crystal & space group & system & theory & remark & quadrupole coupling constant of ⁶⁷Zn [MHz] & atomic spin population (Voronoi partitioning) [electrons] \\
\hline
wurtzite ZnO & P63mc & Pt on Zn's site, charge +1, spin 1/2, about Cs symmetry, nucleus: Zn with 4 O at 1.96 to 2.01 Å, 3.05 Å from the atom with the most spin, mean of 2 alike & r2SCAN on HSE06 geometries & - & 7.84 & 0.011 \\
InGaZnO4 & P2/m & vacancy of In, Ga and Zn ordered in rows, charge 0, spin 1/2, on the In site with 6 O at a mean 2.19 Å, about C1 symmetry, nucleus: Zn with 5 O at 1.92 to 2.22 Å, 2.99 Å from the atom with the most spin & PBEsol on HSE06 geometries & the state is in doubt & 21.4 & 0.005 \\